Relaxed structures from a DFT study of Ca on Al's site next to Hf on Al's site in Al2O3 (R-3c)

They can include metastable forms and reference structures, such as a clean host or a free molecule. Learned potentials proposed many of the starting structures, and made any amorphous part.

A periodic cell (Al74CaHfO114), relaxed in DD-r2SCAN (32.2% exact exchange):
190
Lattice="4.7188 10.8976 -4.2966 7.0782 -9.5354 -4.2966 -11.797 -1.3622 -4.2966" pbc="T T T"
O -0.731 -1.476 -11.814
O 1.638 0.114 -11.823
O -0.9 1.364 -11.825
Al 0 -0.007 -10.998
Al 0.004 -2.731 -10.508
Al -2.359 1.366 -10.51
Al 2.359 1.362 -10.516
O -1.637 -5.329 -9.661
O -3.804 -4.073 -9.659
O 0.911 -4.093 -9.663
O -1.631 -2.833 -9.672
O 3.079 -2.842 -9.676
O -3.981 -1.252 -9.685
O 0.715 -1.259 -9.694
O 5.446 -1.254 -9.679
O -1.45 -0.003 -9.679
O 3.267 0.001 -9.66
O 5.451 1.249 -9.694
O -3.98 1.255 -9.664
O 0.726 1.256 -9.66
O -1.642 2.84 -9.676
O 3.083 2.829 -9.66
O -3.8 4.085 -9.659
O 0.911 4.096 -9.694
O -1.641 5.343 -9.663
Al 2.349 -1.394 -8.854
Al -0.023 2.749 -8.854
Al 4.751 2.731 -8.854
Al -0.003 -5.453 -8.832
Al -4.727 -5.429 -8.819
Al -2.368 -1.375 -8.835
Al 7.092 -1.363 -8.835
Al -4.694 2.723 -8.814
Al -2.362 6.815 -8.832
Al -4.717 -8.154 -8.354
Al -2.356 -4.092 -8.359
Al 2.35 -4.106 -8.354
Al -4.709 -0.007 -8.351
Al -0.055 -0.015 -8.394
Al 4.759 -0.04 -8.394
Al 9.44 0.006 -8.359
Al -2.372 4.104 -8.354
Al 2.373 4.141 -8.394
Al -4.737 8.165 -8.354
O 1.565 -0.237 -7.569
O 4.14 1.474 -7.569
O 1.371 2.849 -7.569
O -0.919 -9.536 -7.527
O -3.08 -8.288 -7.527
O -5.449 -6.7 -7.505
O -0.729 -6.715 -7.529
O 1.44 -5.462 -7.52
O -3.272 -5.44 -7.517
O -5.445 -4.209 -7.513
O -0.722 -4.209 -7.523
O 3.977 -4.189 -7.512
O 1.632 -2.659 -7.515
O -3.063 -2.627 -7.52
O 6.355 -2.605 -7.525
O -5.534 -1.431 -7.541
O -0.925 -1.372 -7.532
O 3.8 -1.381 -7.543
O 8.524 -1.339 -7.52
O -7.459 -0.128 -7.478
O -3.075 -0.115 -7.525
O 6.368 -0.115 -7.532
O -5.39 1.492 -7.511
O -0.737 1.485 -7.543
O 8.724 1.48 -7.523
O -3.257 2.736 -7.512
O 6.205 2.743 -7.515
O -5.433 3.98 -7.509
O -0.76 4.002 -7.515
O 4.014 3.982 -7.543
O 8.728 3.979 -7.52
O -7.79 5.562 -7.513
O -3.092 5.57 -7.52
O 1.633 5.573 -7.532
O -5.631 6.804 -7.505
O -0.926 6.816 -7.523
O -3.092 8.074 -7.529
Al -7.076 -6.81 -6.679
Al -2.367 -6.809 -6.702
Al 2.359 -6.814 -6.679
Al -4.687 -2.752 -6.684
Al -0.016 -2.737 -6.686
Al 4.731 -2.727 -6.684
Al 9.444 -2.683 -6.684
Al -7.015 1.39 -6.668
Al -2.368 1.352 -6.684
Hf 2.359 1.362 -6.671
Al 7.096 1.355 -6.686
Al -4.721 5.45 -6.679
Al -0.004 5.468 -6.686
Al 4.714 5.461 -6.684
Al -2.354 9.54 -6.702
Al 2.362 -9.528 -6.212
Al 0.003 -5.452 -6.214
Al -4.727 -5.45 -6.212
Al 4.7 -5.435 -6.2
Al 2.359 -1.47 -6.196
Al -7.018 -1.358 -6.198
Al -2.363 -1.367 -6.211
Al 7.083 -1.363 -6.211
Al -4.698 2.733 -6.2
Al -9.472 2.774 -6.198
Al -0.094 2.778 -6.196
Al 4.811 2.778 -6.196
Al -2.364 6.809 -6.214
Al 2.356 6.816 -6.211
Al 7.074 6.788 -6.2
O 3.088 -8.062 -5.367
O 0.92 -6.81 -5.379
O 5.626 -6.802 -5.366
O -1.638 -5.554 -5.383
O 3.078 -5.564 -5.362
O -8.72 -3.987 -5.366
O -3.998 -3.982 -5.375
O 0.717 -3.992 -5.367
O 5.438 -3.976 -5.365
O 3.277 -2.769 -5.36
O -6.156 -2.73 -5.364
O -1.454 -2.738 -5.388
O -8.723 -1.456 -5.419
O -3.985 -1.481 -5.362
O 0.704 -1.501 -5.388
O 5.453 -1.49 -5.377
O 3.146 -0.03 -5.387
O -1.658 0.108 -5.377
O -8.535 1.347 -5.419
O -3.804 1.364 -5.365
O 0.76 1.376 -5.387
O 5.665 1.36 -5.388
O -6.345 2.615 -5.366
O -1.678 2.632 -5.36
O 3.171 2.74 -5.387
O -3.998 4.202 -5.362
O 0.707 4.226 -5.388
O 5.477 4.223 -5.36
O -1.457 5.461 -5.367
O 3.282 5.467 -5.377
O 0.714 6.714 -5.388
O 5.442 6.698 -5.365
O 3.069 8.277 -5.362
O 0.909 9.54 -5.375
O 7.781 -5.532 -5.315
O -6.322 0.113 -5.315
Al 4.723 -8.173 -4.535
Al -2.366 -4.074 -4.538
Al 2.345 -4.109 -4.517
Al -9.438 0 -4.542
Al -4.699 -0.003 -4.522
Al -0.043 -0.038 -4.518
Al 4.772 -0.019 -4.518
Al -2.372 4.109 -4.517
Al 2.348 4.142 -4.518
Al 4.705 8.157 -4.522
Al 2.38 -6.809 -4.058
Al -4.726 -2.725 -4.063
Al -0.012 -2.73 -4.054
Al 4.713 -2.733 -4.052
Al -7.063 1.351 -4.057
Al -2.364 1.371 -4.052
Al 4.728 5.448 -4.052
Al 0.001 5.461 -4.054
Ca 2.359 1.362 -3.672
O 1.638 -5.359 -3.215
O -0.922 -4.091 -3.228
O 3.804 -4.097 -3.212
O 1.627 -2.89 -3.214
O -3.103 -2.846 -3.223
O -5.435 -1.258 -3.22
O -0.832 -1.303 -3.244
O 4.001 -1.261 -3.21
O 1.259 -0.289 -3.181
O -3.283 0.008 -3.217
O -5.438 1.257 -3.209
O -0.734 1.251 -3.21
O -3.091 2.84 -3.212
O 1.48 3.14 -3.181
O -0.958 4.122 -3.214
O 3.81 4.096 -3.21
O 1.646 5.458 -3.244
Al -2.4 -1.377 -2.387
Al 2.352 -1.432 -2.371
Al -0.057 2.765 -2.371
Al -0.026 -0.055 -1.901
O -1.646 -0.115 -1.067
O 0.741 1.471 -1.123
O 0.899 -1.393 -1.019

A periodic cell (Al74CaHfO114, charge -1, net moment 1 μB), relaxed in DD-r2SCAN (32.2% exact exchange):
190
Lattice="4.7188 10.8976 -4.2966 7.0782 -9.5354 -4.2966 -11.797 -1.3622 -4.2966" pbc="T T T"
O -0.731 -1.475 -11.815
O 1.639 0.113 -11.813
O -0.902 1.363 -11.82
Al 0.003 -0.008 -10.99
Al 0.003 -2.733 -10.51
Al -2.353 1.366 -10.507
Al 2.359 1.362 -10.481
O -1.637 -5.332 -9.661
O -3.8 -4.078 -9.661
O 0.908 -4.098 -9.668
O -1.632 -2.837 -9.671
O 3.074 -2.845 -9.678
O -3.977 -1.255 -9.685
O 0.713 -1.268 -9.7
O 5.452 -1.251 -9.68
O -1.451 -0.01 -9.68
O 3.276 -0.006 -9.658
O -3.972 1.255 -9.66
O 0.716 1.251 -9.658
O 5.459 1.252 -9.7
O -1.642 2.846 -9.678
O 3.084 2.84 -9.658
O -3.801 4.089 -9.662
O 0.904 4.102 -9.7
O -1.644 5.348 -9.668
Al -0.004 -5.457 -8.831
Al -4.724 -5.434 -8.821
Al -2.367 -1.374 -8.834
Al 2.345 -1.395 -8.844
Al 7.091 -1.363 -8.834
Al -4.697 2.723 -8.819
Al 4.753 2.728 -8.844
Al -0.021 2.752 -8.844
Al -2.365 6.817 -8.831
Al -4.714 -8.159 -8.353
Al -2.356 -4.094 -8.359
Al 2.353 -4.115 -8.356
Al -4.714 -0.007 -8.352
Al -0.044 -0.02 -8.381
Al 4.757 -0.029 -8.381
Al 9.441 0.006 -8.359
Al -2.381 4.106 -8.356
Al 2.364 4.134 -8.381
Al -4.734 8.171 -8.353
O 3.812 -1.4 -7.564
O -0.76 1.485 -7.564
O 4.025 4.001 -7.564
O -0.919 -9.535 -7.517
O -3.081 -8.288 -7.517
O -5.448 -6.7 -7.509
O -0.729 -6.712 -7.524
O 1.44 -5.469 -7.522
O -3.272 -5.441 -7.519
O -5.444 -4.211 -7.515
O -0.723 -4.211 -7.523
O 3.984 -4.198 -7.516
O 1.633 -2.695 -7.51
O -3.071 -2.63 -7.521
O 6.361 -2.611 -7.524
O -5.543 -1.427 -7.539
O -0.936 -1.379 -7.53
O 8.531 -1.344 -7.521
O 1.537 -0.316 -7.549
O -7.499 -0.137 -7.47
O -3.083 -0.118 -7.524
O 6.38 -0.121 -7.53
O -5.402 1.49 -7.512
O 4.223 1.49 -7.549
O 8.726 1.479 -7.523
O -3.269 2.735 -7.516
O 6.235 2.762 -7.51
O 1.316 2.913 -7.549
O -5.434 3.983 -7.511
O -0.791 4.019 -7.51
O 8.734 3.982 -7.522
O -7.789 5.564 -7.515
O -3.098 5.573 -7.522
O 1.632 5.586 -7.53
O -5.631 6.805 -7.509
O -0.926 6.818 -7.523
O -3.09 8.073 -7.524
Al -7.074 -6.809 -6.679
Al -2.368 -6.81 -6.693
Al 2.358 -6.816 -6.679
Al -4.695 -2.75 -6.683
Al -0.013 -2.739 -6.685
Al 4.731 -2.729 -6.687
Al 9.447 -2.691 -6.683
Al -7.034 1.38 -6.671
Al -2.371 1.353 -6.687
Hf 2.359 1.362 -6.712
Al 7.096 1.359 -6.685
Al -4.724 5.452 -6.679
Al -0.007 5.466 -6.685
Al 4.716 5.462 -6.687
Al -2.355 9.542 -6.693
Al 2.364 -9.528 -6.214
Al -0.001 -5.457 -6.21
Al -4.728 -5.448 -6.214
Al 4.707 -5.441 -6.204
Al 2.357 -1.466 -6.208
Al -7.034 -1.358 -6.2
Al -2.369 -1.371 -6.213
Al 7.089 -1.366 -6.213
Al -4.707 2.73 -6.204
Al -9.464 2.76 -6.2
Al -0.089 2.778 -6.208
Al 4.809 2.774 -6.208
Al -2.367 6.815 -6.21
Al 2.356 6.823 -6.213
Al 7.076 6.797 -6.204
O 3.094 -8.062 -5.371
O 0.926 -6.813 -5.382
O 5.628 -6.803 -5.366
O -1.643 -5.551 -5.383
O 3.081 -5.565 -5.365
O -8.72 -3.984 -5.366
O -4.001 -3.98 -5.374
O 0.713 -4 -5.363
O 5.443 -3.983 -5.368
O 3.281 -2.781 -5.368
O -6.159 -2.729 -5.364
O -1.459 -2.74 -5.388
O -8.721 -1.465 -5.395
O -3.991 -1.482 -5.364
O 0.701 -1.513 -5.374
O 5.471 -1.505 -5.373
O 3.203 -0.095 -5.421
O -1.679 0.1 -5.373
O -8.528 1.353 -5.395
O -3.813 1.364 -5.368
O 0.675 1.359 -5.421
O 5.678 1.363 -5.374
O -6.347 2.613 -5.366
O -1.69 2.635 -5.368
O 3.198 2.821 -5.421
O -4.001 4.199 -5.365
O 0.698 4.236 -5.374
O 5.486 4.232 -5.368
O -1.462 5.468 -5.363
O 3.286 5.49 -5.373
O 0.715 6.719 -5.388
O 5.446 6.706 -5.368
O 3.071 8.283 -5.364
O 0.912 9.541 -5.374
O 7.786 -5.534 -5.317
O -6.327 0.11 -5.317
Al 4.726 -8.172 -4.534
Al -2.367 -4.075 -4.537
Al 2.347 -4.106 -4.522
Al -9.438 0 -4.534
Al -4.704 -0.004 -4.524
Al -0.053 -0.032 -4.526
Al 4.772 -0.03 -4.526
Al -2.37 4.106 -4.522
Al 2.357 4.148 -4.526
Al 4.708 8.161 -4.524
Al 2.386 -6.803 -4.06
Al -4.727 -2.724 -4.063
Al -0.009 -2.726 -4.055
Al 4.713 -2.736 -4.057
Al -7.069 1.35 -4.057
Al -2.367 1.372 -4.057
Al 4.73 5.449 -4.057
Al 0.003 5.456 -4.055
Ca 2.359 1.362 -3.891
O 1.643 -5.348 -3.219
O -0.92 -4.084 -3.228
O 3.806 -4.097 -3.215
O 1.631 -2.879 -3.215
O -3.102 -2.837 -3.224
O -5.436 -1.258 -3.222
O -0.824 -1.298 -3.242
O 4.007 -1.273 -3.202
O 1.271 -0.249 -3.173
O -3.285 0.008 -3.218
O -5.438 1.256 -3.212
O -0.747 1.252 -3.202
O -3.092 2.838 -3.215
O 1.508 3.109 -3.173
O -0.95 4.112 -3.215
O 3.816 4.106 -3.202
O 1.647 5.448 -3.242
Al -2.394 -1.371 -2.387
Al 2.352 -1.41 -2.374
Al -0.038 2.754 -2.374
Al -0.019 -0.041 -1.903
O -1.644 -0.114 -1.067
O 0.731 1.473 -1.098
O 0.899 -1.387 -1.021

A periodic cell (Al74CaHfO114, charge +1, net moment 1 μB), relaxed in r2SCAN:
190
Lattice="4.7594 10.9914 -4.332 7.1392 -9.6175 -4.332 -11.8986 -1.3739 -4.332" pbc="T T T"
O -0.738 -1.492 -11.91
O 1.65 0.115 -11.918
O -0.909 1.377 -11.922
Al -0.002 -0.008 -11.09
Al 0.002 -2.756 -10.591
Al -2.374 1.383 -10.601
Al 2.377 1.372 -10.591
O 3.106 -2.866 -9.757
O -4.022 -1.262 -9.765
O 0.719 -1.27 -9.77
O 5.491 -1.268 -9.761
O -1.465 -0.001 -9.759
O -4.017 1.279 -9.752
O 5.496 1.257 -9.775
O -1.655 2.866 -9.755
O 0.92 4.128 -9.774
O -1.649 -5.385 -9.745
O -3.835 -4.113 -9.743
O 0.919 -4.129 -9.742
O -1.65 -2.862 -9.749
O 3.295 -0.003 -9.741
O 0.731 1.266 -9.739
O 3.11 2.853 -9.744
O -3.829 4.128 -9.739
O -1.652 5.391 -9.743
Al -4.765 -5.479 -8.898
Al -0.003 -5.498 -8.904
Al -2.382 -1.384 -8.911
Al 2.368 -1.408 -8.929
Al 7.153 -1.379 -8.919
Al -4.735 2.772 -8.892
Al -0.021 2.771 -8.927
Al 4.79 2.754 -8.935
Al -2.388 6.859 -8.897
Al -0.053 -0.015 -8.46
Al 4.794 -0.043 -8.463
Al -4.715 0.057 -8.468
Al 2.396 4.176 -8.462
Al -4.764 -8.222 -8.424
Al -2.382 -4.129 -8.431
Al 2.37 -4.142 -8.419
Al 9.523 0.003 -8.428
Al -2.385 4.137 -8.42
Al -4.79 8.228 -8.411
O -5.58 -1.397 -7.681
O -0.93 -9.621 -7.59
O -3.106 -8.357 -7.594
O -0.739 -6.777 -7.598
O -5.496 -6.749 -7.569
O -3.305 -5.483 -7.578
O 1.449 -5.509 -7.581
O -5.494 -4.225 -7.574
O -0.736 -4.245 -7.586
O 4.013 -4.229 -7.574
O 1.645 -2.681 -7.577
O -3.119 -2.638 -7.587
O 6.414 -2.633 -7.592
O -0.941 -1.386 -7.595
O 3.834 -1.395 -7.602
O 8.6 -1.356 -7.582
O 1.583 -0.235 -7.627
O -3.101 -0.107 -7.594
O 6.422 -0.121 -7.598
O -5.432 1.51 -7.575
O -0.735 1.496 -7.597
O 4.169 1.484 -7.634
O 8.798 1.489 -7.585
O -3.284 2.76 -7.574
O 6.256 2.767 -7.586
O 1.392 2.87 -7.63
O -5.479 4.014 -7.57
O -0.761 4.033 -7.577
O 4.049 4.014 -7.604
O 8.804 4.014 -7.582
O -7.857 5.605 -7.576
O -3.118 5.616 -7.582
O 1.65 5.62 -7.594
O -5.682 6.86 -7.566
O -0.935 6.873 -7.585
O -3.119 8.146 -7.602
O -7.402 -0.179 -7.522
Al -2.388 -6.866 -6.758
Al 7.151 1.367 -6.773
Al -2.377 9.618 -6.753
Al -7.138 -6.868 -6.736
Al 2.381 -6.871 -6.736
Al -4.726 -2.79 -6.7
Al -0.018 -2.761 -6.744
Al 4.773 -2.76 -6.748
Al 9.53 -2.716 -6.744
Al -7.04 1.44 -6.688
Al -2.381 1.367 -6.737
Hf 2.376 1.377 -6.728
Al -4.763 5.498 -6.733
Al 0 5.511 -6.744
Al 4.757 5.51 -6.745
Al 2.385 -9.612 -6.256
Al -4.767 -5.503 -6.259
Al 0.003 -5.498 -6.261
Al -2.382 -1.37 -6.259
Al 7.155 -1.386 -6.279
Al -9.557 2.791 -6.256
Al 4.851 2.808 -6.259
Al 7.135 6.847 -6.252
Al -2.384 6.863 -6.257
Al 2.38 6.871 -6.259
Al 4.743 -5.486 -6.248
Al 2.377 -1.484 -6.249
Al -4.718 2.766 -6.245
Al -0.088 2.799 -6.239
Al -7.144 -1.407 -6.147
O -8.822 -1.457 -5.464
O -8.599 1.332 -5.495
O 3.115 -8.132 -5.412
O 0.927 -6.869 -5.427
O 5.676 -6.861 -5.411
O -1.652 -5.603 -5.429
O 3.104 -5.611 -5.408
O 7.853 -5.584 -5.364
O -8.794 -4.013 -5.415
O -4.036 -4.018 -5.412
O 0.72 -4.023 -5.414
O 5.486 -4.012 -5.407
O -6.206 -2.754 -5.412
O -1.473 -2.759 -5.437
O 3.309 -2.787 -5.399
O -4.033 -1.493 -5.422
O 0.712 -1.509 -5.432
O 5.513 -1.518 -5.434
O 3.179 -0.028 -5.429
O -6.38 0.099 -5.353
O -1.667 0.111 -5.421
O -3.835 1.373 -5.411
O 0.789 1.394 -5.413
O 5.711 1.375 -5.445
O -6.386 2.634 -5.401
O -1.689 2.652 -5.403
O 3.212 2.745 -5.418
O -4.028 4.242 -5.405
O 0.718 4.258 -5.433
O 5.527 4.259 -5.408
O -1.465 5.504 -5.412
O 3.312 5.506 -5.42
O 0.724 6.767 -5.434
O 5.49 6.755 -5.411
O 3.097 8.346 -5.407
O 0.918 9.619 -5.42
Al 4.765 -8.244 -4.579
Al -2.383 -4.112 -4.576
Al 2.363 -4.144 -4.561
Al 4.821 -0.057 -4.632
Al -9.538 0.008 -4.565
Al -4.733 -0.003 -4.555
Al -0.034 -0.029 -4.554
Al -2.388 4.142 -4.554
Al 2.368 4.166 -4.565
Al 4.743 8.224 -4.563
Al 2.402 -6.865 -4.093
Al -4.76 -2.752 -4.07
Al -0.014 -2.752 -4.09
Al 4.749 -2.768 -4.081
Al -7.118 1.357 -4.065
Al -2.383 1.382 -4.08
Al 0.003 5.503 -4.089
Al 4.769 5.494 -4.089
Ca 2.451 1.367 -3.684
O -0.93 -4.126 -3.256
O -3.125 -2.868 -3.25
O -0.826 -1.311 -3.269
O 1.666 5.487 -3.271
O 1.653 -5.402 -3.245
O 3.835 -4.13 -3.237
O 1.64 -2.912 -3.246
O -5.484 -1.272 -3.248
O 4.049 -1.257 -3.229
O 1.285 -0.263 -3.207
O -3.31 0.002 -3.247
O -5.48 1.264 -3.233
O -0.743 1.259 -3.234
O -3.116 2.863 -3.239
O 1.506 3.136 -3.216
O 3.855 4.111 -3.238
O -0.96 4.153 -3.242
Al 2.354 -1.452 -2.397
Al -2.412 -1.388 -2.408
Al -0.053 2.781 -2.398
Al -0.026 -0.049 -1.914
O -1.66 -0.118 -1.076
O 0.743 1.484 -1.127
O 0.908 -1.405 -1.032

A periodic cell (Al74CaHfO114), relaxed in r2SCAN:
190
Lattice="4.7594 10.9914 -4.332 7.1392 -9.6175 -4.332 -11.8986 -1.3739 -4.332" pbc="T T T"
O -0.738 -1.489 -11.911
O 1.652 0.115 -11.92
O -0.908 1.376 -11.923
Al 0 -0.007 -11.091
Al 0.004 -2.754 -10.592
Al -2.38 1.378 -10.595
Al 2.379 1.374 -10.599
O -1.646 -2.858 -9.751
O 3.106 -2.866 -9.756
O -4.016 -1.262 -9.764
O 0.722 -1.269 -9.773
O 5.492 -1.265 -9.759
O -1.462 -0.003 -9.759
O 5.497 1.26 -9.773
O -1.656 2.864 -9.756
O 0.919 4.131 -9.773
O -1.651 -5.375 -9.74
O -3.837 -4.108 -9.739
O 0.919 -4.128 -9.743
O 3.296 0 -9.741
O -4.015 1.265 -9.743
O 0.732 1.266 -9.741
O 3.11 2.854 -9.741
O -3.832 4.12 -9.738
O -1.655 5.389 -9.743
Al -4.768 -5.476 -8.893
Al -0.003 -5.5 -8.907
Al -2.388 -1.386 -8.909
Al 2.37 -1.405 -8.929
Al 7.153 -1.375 -8.909
Al -4.735 2.747 -8.889
Al -0.022 2.771 -8.929
Al 4.791 2.755 -8.929
Al -2.383 6.874 -8.907
Al -0.054 -0.014 -8.461
Al 4.797 -0.04 -8.461
Al 2.394 4.174 -8.461
Al -4.758 -8.224 -8.42
Al -2.376 -4.127 -8.426
Al 2.37 -4.141 -8.421
Al -4.75 -0.007 -8.418
Al 9.521 0.006 -8.426
Al -2.392 4.139 -8.421
Al -4.778 8.235 -8.42
O -0.927 -9.618 -7.588
O -3.106 -8.359 -7.588
O -5.496 -6.757 -7.567
O -0.734 -6.772 -7.591
O -3.3 -5.487 -7.579
O 1.453 -5.509 -7.581
O -5.492 -4.245 -7.575
O -0.728 -4.245 -7.585
O 4.012 -4.226 -7.574
O 1.646 -2.679 -7.577
O -3.089 -2.649 -7.582
O 6.41 -2.628 -7.587
O -5.583 -1.442 -7.603
O -0.932 -1.383 -7.593
O 3.833 -1.393 -7.605
O 8.597 -1.351 -7.582
O 1.582 -0.233 -7.633
O -3.101 -0.116 -7.587
O 6.422 -0.116 -7.593
O -5.437 1.505 -7.573
O -0.744 1.498 -7.605
O 4.169 1.487 -7.633
O 8.799 1.492 -7.585
O -3.286 2.76 -7.574
O 6.256 2.766 -7.577
O 1.387 2.867 -7.633
O -5.48 4.014 -7.571
O -0.764 4.035 -7.577
O 4.049 4.016 -7.605
O 8.803 4.013 -7.581
O -7.857 5.61 -7.575
O -3.118 5.617 -7.581
O 1.648 5.619 -7.593
O -5.68 6.862 -7.567
O -0.933 6.874 -7.585
O -3.118 8.143 -7.591
O -7.528 -0.13 -7.539
Al -2.387 -6.867 -6.759
Al -2.375 9.621 -6.759
Al -7.138 -6.869 -6.735
Al 2.379 -6.872 -6.735
Al -4.727 -2.775 -6.741
Al -0.015 -2.76 -6.743
Al 4.771 -2.751 -6.741
Al 9.525 -2.707 -6.741
Al -7.077 1.402 -6.725
Al -2.388 1.364 -6.741
Hf 2.379 1.374 -6.721
Al 7.156 1.367 -6.743
Al -4.762 5.497 -6.735
Al -0.003 5.514 -6.743
Al 4.755 5.507 -6.741
Al 2.382 -9.611 -6.26
Al -4.768 -5.497 -6.26
Al 0.003 -5.498 -6.263
Al -2.383 -1.379 -6.26
Al 7.144 -1.374 -6.26
Al -2.384 6.868 -6.263
Al 2.377 6.874 -6.26
Al 4.741 -5.482 -6.249
Al 2.381 -1.479 -6.246
Al -7.08 -1.369 -6.246
Al -9.554 2.796 -6.246
Al -4.738 2.756 -6.249
Al -0.092 2.799 -6.246
Al 4.849 2.801 -6.246
Al 7.135 6.847 -6.249
O -8.798 -1.469 -5.463
O -8.608 1.359 -5.463
O 3.114 -8.132 -5.411
O 0.928 -6.869 -5.424
O 5.674 -6.861 -5.411
O -1.652 -5.603 -5.427
O 3.104 -5.612 -5.406
O 7.848 -5.58 -5.359
O -8.795 -4.021 -5.411
O -4.033 -4.016 -5.419
O 0.723 -4.026 -5.411
O 5.485 -4.01 -5.409
O -6.209 -2.753 -5.408
O -1.466 -2.762 -5.432
O 3.305 -2.791 -5.404
O -4.019 -1.493 -5.407
O 0.712 -1.512 -5.433
O 5.499 -1.502 -5.421
O 3.174 -0.027 -5.432
O -6.377 0.114 -5.359
O -1.671 0.109 -5.421
O -3.836 1.375 -5.409
O 0.769 1.386 -5.432
O 5.712 1.373 -5.433
O -6.4 2.637 -5.411
O -1.691 2.654 -5.404
O 3.195 2.762 -5.432
O -4.033 4.238 -5.406
O 0.714 4.261 -5.433
O 5.523 4.258 -5.404
O -1.469 5.508 -5.411
O 3.309 5.513 -5.421
O 0.72 6.771 -5.432
O 5.488 6.755 -5.409
O 3.096 8.348 -5.407
O 0.917 9.621 -5.419
Al 4.764 -8.244 -4.575
Al -2.387 -4.11 -4.577
Al 2.366 -4.143 -4.557
Al -9.519 0 -4.582
Al -4.739 -0.004 -4.561
Al -0.042 -0.037 -4.557
Al 4.812 -0.018 -4.557
Al -2.392 4.144 -4.557
Al 2.368 4.176 -4.557
Al 4.746 8.227 -4.561
Al 2.4 -6.869 -4.089
Al -0.012 -2.754 -4.086
Al 4.753 -2.756 -4.083
Al -4.766 -2.749 -4.094
Al -7.124 1.362 -4.088
Al -2.384 1.382 -4.083
Al 0 5.508 -4.086
Al 4.769 5.495 -4.083
Ca 2.379 1.374 -3.705
O -0.93 -4.127 -3.255
O -3.13 -2.871 -3.25
O -0.838 -1.314 -3.271
O 1.66 5.503 -3.271
O 1.653 -5.404 -3.242
O 3.836 -4.132 -3.239
O 1.642 -2.914 -3.241
O -5.482 -1.269 -3.247
O 4.036 -1.272 -3.237
O 1.272 -0.286 -3.207
O -3.311 0.008 -3.243
O -5.484 1.268 -3.235
O -0.74 1.262 -3.237
O -3.117 2.864 -3.239
O 1.496 3.163 -3.207
O 3.842 4.131 -3.237
O -0.965 4.156 -3.241
Al -2.419 -1.389 -2.409
Al 2.372 -1.442 -2.393
Al -0.056 2.788 -2.393
Al -0.025 -0.054 -1.914
O -1.66 -0.117 -1.076
O 0.747 1.483 -1.131
O 0.907 -1.405 -1.027
